Calculated properties

We ran r2SCAN meta-GGA on GaPOSe₃ in P1 and found that its highest polar longitudinal frequency is 1014 cm-1. We ran r2SCAN meta-GGA on AuInO₂ in R-3m and found that its highest polar longitudinal frequency is 660 cm-1. We ran r2SCAN+U+rVV10 and HSE06 on MnMoTeO₆ in P2₁2₁2 and found that its highest polar longitudinal frequency is 980 cm-1. When Sr₂Ru₃O₈ in C2/m is calculated with r2SCAN and HSE06, the highest polar longitudinal frequency is 688 cm-1. When ZnNiGaO₄ in C2/c is calculated with r2SCAN+U and HSE06, the highest polar longitudinal frequency is 688 cm-1. When MgMn4O8 in Pc is calculated with r2SCAN+U and HSE06, the highest polar longitudinal frequency is 725 cm-1. When NaCN2H in Pbcm is calculated with r2SCAN meta-GGA, the highest polar longitudinal frequency is 3467 cm-1. We ran r2SCAN and r2SCAN+rVV10 on CuPt-ordered InAs₀.₅P₀.₅ and found that its highest polar longitudinal frequency is 329 cm-1. When KCd(CO₃)F in P-6c2 is calculated with r2SCAN meta-GGA, the highest polar longitudinal frequency is 1526 cm-1. We ran r2SCAN meta-GGA on DyTiO3Cl in C2/m and found that its highest polar longitudinal frequency is 815 cm-1. When YSiBO₅ in P3₁ is calculated with r2SCAN meta-GGA, the highest polar longitudinal frequency is 1170 cm-1. When BaRuO₅ in R-3c is calculated with r2SCAN meta-GGA, the highest polar longitudinal frequency is 833 cm-1. When PtO2 in P63mc is calculated with r2SCAN and r2SCAN+rVV10, the highest polar longitudinal frequency is 651 cm-1. When AuAsO₄ in I-4 is calculated with r2SCAN meta-GGA, the highest polar longitudinal frequency is 855 cm-1. We ran r2SCAN meta-GGA on Ba₃GeO₅ in P4/ncc and found that its highest polar longitudinal frequency is 769 cm-1. When MgGaAlS₄ in I-4 is calculated with r2SCAN meta-GGA, the highest polar longitudinal frequency is 490 cm-1.